crystal & case & theory & remark & log10 of the uptake rate on Mo(110) over that on bare HfO2 (250 °C) & log10 of the uptake rate on Mo(110) over that on bare HfO2 (400 °C) & log10 of the uptake rate on Mo(110) over that on bare HfO2 (550 °C) \\
\hline
bare Mo(110) versus bare amorphous HfO2 & initial uptake of MoO2Cl2 with no inhibitor, precursor at 10 Pa & transition-state theory on r²SCAN+rVV10 (no better than guessing on published processes) & this method missed its lab check on sticking probabilities; first steps on ideal surfaces, not a film's selectivity; one patch of a glass that a learned potential made; this approach missed its lab check on selectivity; uptake on Mo(110) may be too high; uptake on bare HfO2 may be too high & 0.0 & 0.0 & 0.0 \\